Simulation summary

We ran r2SCAN+rVV10 on one Pd atom on free-standing graphene with a six-atom hole (one ring) whose 6 rim atoms are replaced by O (where it lands, in a periodic sheet of 66 atoms) and found that its work function (on the atom's side) is 3.79 eV.

We ran DFT-PBEsol on vacancy-compensated Gd-doped Pca2₁ Hf0.5Zr0.5O2, Gd on 6.25% of cation sites and vacancies on 1.56% of O sites (zero stress, single Hf15Zr15Gd2O63 SQS cell, homogeneous polarization switching with polar and spacer layers interchanged) (remark: the same calculation in r2SCAN+rVV10 missed its lab check; real films switch at far lower fields) and found that its intrinsic coercive field from the path's steepest slope (forward) is 10.3 MV/cm and its intrinsic coercive field from the path's steepest slope (backward) is 7.5 MV/cm.

We ran r2SCAN+rVV10 on Ti(OiPr)4 adsorbed on hydroxylated α-Al2O3(0001), with 15.3 bridging OH per nm² (molecular adsorption, coverage 0.73 nm⁻²) and found that its net Bader charge on the adsorbate is 0.02 e and its vacuum level shift on adsorption is -0.35 eV.

When the gas-phase dissociative ionization e⁻ + BMe → B⁺ + CH3 + 2 e⁻ is calculated with PBE0-D3(BJ)//ωB97X-D3(BJ) (remark: not checked against measurements), the thermochemical threshold energy at 0 K is 12.56 eV.

We ran RPBE//rev-vdW-DF2 on the decomposition of surface-bound COOH to surface-bound CO2 and hydrogen adatom on Ir(211) (remark: not checked against measurements) and found that its reaction energy (each species adsorbed separately) is -0.02 eV.

We ran rev-vdW-DF2 on Al-terminated θ-CuAl2(001) with one Cu atom 3.5 Å below the surface replaced by Ga (remark: this method missed its lab check on pure metals) and found that its substitution energy (Ga taken from gaseous GaH3 minus 3/2 H2, Cu returned to solid Cu) is -0.68 eV.

We ran HISS + transition-state theory with a kT/h prefactor on a Si dangling bond (backed by two Ge and one Si) near the interface of HfO2/SiO2 on Si0.75Ge0.25(001) strained to Si (0.6 Å into the Si0.75Ge0.25 from interface 4, the lower (001) face of Si0.75Ge0.25 against SiO2, total charge +1, reaction: Si-H + H on an anion → bare Si + H2) (remark: one path at one site in one model; an end point may not be fully relaxed; the path dips below its end; the same calculation in HSE06 missed its lab check) and found that its log10 of the zero-point-corrected reverse rate per second (at 125 °C) is 6.3 and its log10 of the zero-point-corrected reverse rate per second (at 400 °C) is 9.3.

When F on O's site next to Li on Zn's site in InGaZnO4 (P2/m) (with its cations ordered, in its lowest form at each charge) is calculated with HSEsol (remark: the supercell may bias an open shell's anisotropy; not checked against measurements), the lowest principal value of the elastic dipole (positive if it expands the crystal) (charge +1, Fermi level at the valence band top) is 1.3 eV, the middle principal value of the elastic dipole (positive if it expands the crystal) (charge +1, Fermi level at the valence band top) is 1.5 eV and the highest principal value of the elastic dipole (positive if it expands the crystal) (charge +1, Fermi level at the valence band top) is 2.5 eV.

When an O atom (bonded to 3 Zn at 1.90 to 1.94 Å) in amorphous 1:1:2 indium-gallium-zinc oxide (quenched sample no. 2, free of defects) is calculated with r2SCAN with semicore states (remark: such values missed their lab check; a learned potential made the glass), the quadrupole coupling C_Q of ¹⁷O is 3.84 MHz.

When the point defect W_Si in 3C-silicon carbide (F-43m, #216) is calculated with DFT (r2SCAN), the distance from the W atom to its nearest neighbour, C (charge 0) is 2.03 Å and the displacement of the W atom from the lattice site (charge 0) is 0.02 Å.

We ran PBEsol (partly with r2SCAN force constants) + T-matrix and Boltzmann transport on the point defect C_As in c-boron arsenide (defects of charge -1 at 1 × 10²⁰ cm⁻³, no scattering by free electrons or holes) (remark: the same calculation in r2SCAN missed its lab check on dopants that give free carriers; from a small supercell, whose images affect the defect strongly) and found that its lattice thermal conductivity at 300 K (with only the defect's mass change) is 223 W/(m K) and its lattice thermal conductivity at 300 K (with only the defect's force-constant change) is 346 W/(m K).

We ran r2SCAN+rVV10//rev-vdW-DF2 on the reaction CHCCHCHCHO* → CHCCHCHCO* + H* on Mo(110) (remark: the same calculation in rev-vdW-DF2 missed its lab check) and found that its activation barrier from the adsorbed reactant is 0.28 eV and its energy of the transition state relative to the gas-phase reactant is -6.51 eV.

When the elementary step TiF2* + H* ⟶ TiF* + HF* on Al-terminated γ-phase TiAl(110) is calculated with RPBE//rev-vdW-DF2 (remark: may include the slab's own magnetism; the saddle is only one stage's, and another may be higher; DFT didn't follow the whole path), the activation barrier from the separately adsorbed reactants is 2.34 eV.

We ran hybrid DFT (HSE06) on the F_O defect in a-In-Ga-Zn-O with a cation ratio of In:Ga:Zn = 3:2:1 (Fermi level at the conduction band edge, reference states ½F2 and ½O2, oxygen site with original nearest neighbors Ga (1.84 Å) and In (2.08, 2.11 Å)) (remark: a learned potential made the glass; not checked against measurements; one site in one model) and found that its formation energy (charge +1) is -1.11 eV.

We ran HSE06 on r2SCAN+rVV10 geometries on a vacuum-separated Hf0.5Zr0.5O2 (100) slab containing 6 cation planes and constructed from the non-centrosymmetric orthorhombic structure (space group Pca2_1) ([001] polar axis, layer-by-layer Hf/Zr ordering, biaxial strain ε = +1.5%, adsorbate-free) (remark: not checked against measurements) and found that its energy of the equally strained crystal that it was cut from relative to the bulk monoclinic (P21/c) phase without strain is 88.1 meV per cation.

We ran a collision-limit estimate on PBE0-D3(BJ) on the gas-phase reaction MnCp(CO)2(NH3) → MnCp(CO)2 + NH3 (remark: not checked against measurements; a ground state's spin is unsure) and found that its log10 of an upper bound on the high-pressure rate constant in s⁻¹ (200 °C) is 8.8, its log10 of an upper bound on the high-pressure rate constant in s⁻¹ (300 °C) is 10.6 and its log10 of an upper bound on the high-pressure rate constant in s⁻¹ (400 °C) is 11.8.

When the As_Si-Vac_Si complex in silicon-I (lowest-energy configuration for each charge state) is calculated with DD-r2SCAN, the relaxation volume (charge 0) is -13.8 Å³, the slope of the formation energy with tensile biaxial strain in the (001) plane (charge 0, minimum over orientations) is 53 meV/%, the slope of the formation energy with tensile biaxial strain in the (001) plane (charge 0, maximum over orientations) is 219 meV/%, the slope of the formation energy with tensile strain under uniaxial stress along [110] (charge 0, minimum over orientations) is -4 meV/% and the slope of the formation energy with tensile strain under uniaxial stress along [110] (charge 0, maximum over orientations) is 209 meV/%.

When the reaction cyclo[CH(SiH)CHCHCHCH]* → cyclo[CH(Si)CHCHCHCH]* + H* on Si-terminated hexagonal MoSi2(10-11) is calculated with rev-vdW-DF2 (remark: this method missed its lab check), the activation barrier from the adsorbed reactant is 0.15 eV.

We ran harmonic transition-state theory on optB88-vdW//rev-vdW-DF2 on the reaction SiCl3CH3* → SiCl2CH3* + Cl* on Si-terminated ZrSi2(021) (axes c < a < b) (remark: the same calculation in rev-vdW-DF2 missed its lab check on barriers; DFT didn't follow the whole path) and found that its log10 of the forward rate constant in s⁻¹ (200 °C) is 8.2, its log10 of the forward rate constant in s⁻¹ (300 °C) is 8.9, its log10 of the forward rate constant in s⁻¹ (400 °C) is 9.3, its log10 of the backward rate constant in s⁻¹ (300 °C, per site at unit coverages) is -3.3 and its log10 of the reaction probability per collision from the gas (300 °C) is -3.1.

We ran DFT (r2SCAN) on F trapped at a vacancy of Al in Ru2Al3 (I4/mmm) (the lowest of the inequivalent Al sites, F next to 4 Al and 1 Ru, including the vacancy's formation, F taken from F2 gas, removed Al referred to the pure element) (remark: not checked against measurements) and found that its solution energy (without zero-point energy) is 1.26 eV and its solution energy (with zero-point energy) is 1.26 eV.

When the gas-phase oxidative addition Rh(CH2CHCH2)(CO)2 + H2O → RhH(CH2CHCH2)(OH)(CO)2 is calculated with ωB97X-D3(BJ), the Hirshfeld charge on the Rh in the first reactant is 0.16 e, the O-H distance (reacting bond in the second reactant) is 0.96 Å, the O-H Mayer bond order (reacting bond in the second reactant) is 1.00 and the Hirshfeld charge on the O in the second reactant is -0.33 e.

We ran r2SCAN+rVV10 on the reaction [C4H8O]H* + HfCl4 → [C4H8O]HfCl3* + HCl at a full inhibitor layer of butanal (bound by butanal + H* → C4H9O*; 3.0 per nm²) on hydroxylated monoclinic ZrO2 (-111) surface with a bridging OH density of 4.5 nm⁻² (cell footprint 1.33 nm²) (remark: an unconfirmed saddle) and found that its reacting H-Cl distance at the transition state is 1.44 Å, its reacting Hf-O distance at the transition state is 2.12 Å, its reacting O-H distance at the transition state is 1.38 Å and its reacting Hf-Cl distance at the transition state is 2.78 Å.

When V on Si's site in zinc-blende GeSi (F-43m) (ordered model, charge -1, 2 unpaired electrons, no free-carrier scattering) is calculated with r2SCAN + T-matrix and Boltzmann transport (remark: this method missed its lab check on dopants that give free carriers; leaves out scattering by the defect's spin or reorientation; the real, disordered material conducts heat much less well), the lattice thermal conductivity at 300 K (1e17 defects/cm³) is 127 W/(m K), the lattice thermal conductivity at 300 K (1e18 defects/cm³) is 123 W/(m K), the lattice thermal conductivity at 300 K (1e19 defects/cm³) is 99.9 W/(m K), the lattice thermal conductivity at 300 K (1e20 defects/cm³) is 51.2 W/(m K) and the lattice thermal conductivity at 300 K (1e21 defects/cm³) is 19.0 W/(m K).

When the point defect Y_Zr in antiferroelectric lead zirconate (Δμ_i = 0 for all elements, relative to the elemental phases) is calculated with r2SCAN with HSE06 band edges (remark: not checked against measurements), the formation energy with Fermi level in mid gap is 0.88 eV and the most stable charge with Fermi level in mid gap is -1 e.

When ClF3 adsorbate on the (010) face of fluorinated β-Ga2O3, 2.9 terminal F/nm² and 8.7 bridging F/nm² (molecular adsorption, coverage 0.73 nm⁻²) is calculated with HSE06-D3//r2SCAN+rVV10 (remark: not checked against measurements; the surface is metastable, as it has a lower form), the adsorption energy (negative if bound) is -1.18 eV.

We ran PBE0-D3(BJ) on the gas-phase reaction Ti(GeH3)(NMe2)3 → Ti(NMe2)3 + GeH3 and found that its Ti-Ge distance to the leaving ligand in the reactant is 2.624 Å, its total Wiberg-Mayer bond order to the leaving ligand is 0.75, its relaxed force constant of the bond that breaks is 103 N/m, its Bader charge on the leaving ligand in the reactant is -0.51 e and its electronic dissociation energy to unrelaxed fragments is 275 kJ/mol.

We ran RPBE//rev-vdW-DF2 on the elementary step AlClI2* → AlI2* + Cl* at the Al/Rh-terminated (110) surface of RhAl (remark: this method puts whole depositions too far uphill; a pose with a barely broken bond is lower) and found that its reaction energy (each species adsorbed separately) is -0.01 eV.

We ran harmonic transition-state theory on optB88-vdW//rev-vdW-DF2 on the reaction AlH(Cp)* → Al(Cp)* + H* on Al-terminated RuAl(100) (remark: the same calculation in rev-vdW-DF2 missed its lab check on barriers) and found that its log10 of the forward rate constant in s⁻¹ (200 °C) is 7.9, its log10 of the forward rate constant in s⁻¹ (300 °C) is 8.9, its log10 of the forward rate constant in s⁻¹ (400 °C) is 9.6 and its log10 of the backward rate constant in s⁻¹ (300 °C, per site at unit coverages) is 12.4.

When the gas-phase dissociative electron attachment e⁻ + Be(OH)2 → Be(OH)⁻ + OH is calculated with B2GP-PLYP-D3(BJ)//ωB97X-D3(BJ) (remark: not checked against measurements), the thermochemical threshold energy at 0 K is 5.16 eV.

We ran scalar-relativistic CCSD(T) on an isolated Ne⁰–Fe⁰ atom pair (lowest-energy electronic solution found, head-on encounter, energy as E_CM) (remark: not checked against measurements) and found that its distance of closest approach (at 1 eV) is 1.964 Å, its distance of closest approach (at 3 eV) is 1.610 Å, its distance of closest approach (at 10 eV) is 1.329 Å, its distance of closest approach (at 30 eV) is 1.088 Å, its distance of closest approach (at 100 eV) is 0.819 Å and its distance of closest approach (at 300 eV) is 0.590 Å.

When wurtzite AlN with 16.7% Sc on the cation sublattice, the Sc atoms occupying only every other basal plane (stress-free conditions, Al40Sc8N48 computational cell, 48 formula units reversing polarization by the lowest-barrier unconstrained path located) is calculated with HSE06 on r2SCAN+rVV10 geometries (remark: not checked against measurements), the switching barrier is 77.3 meV per formula unit.

When the point defect Sn_P in cubic indium phosphide (F-43m, #216) (defects of charge -1 at 1 × 10²⁰ cm⁻³, no scattering by free electrons or holes) is calculated with r2SCAN + T-matrix and Boltzmann transport (remark: this method missed its lab check on dopants that give free carriers; the defect's scattering is probably a little low), the mean phonon-defect scattering rate from the force-constant change alone (0.5 THz) is 0.022 ns⁻¹, the mean phonon-defect scattering rate from the force-constant change alone (1 THz) is 0.57 ns⁻¹, the mean phonon-defect scattering rate from the force-constant change alone (1.5 THz) is 15 ns⁻¹, the mean phonon-defect scattering rate from the force-constant change alone (2 THz) is 63 ns⁻¹ and the mean phonon-defect scattering rate from the force-constant change alone (3 THz) is 39 ns⁻¹.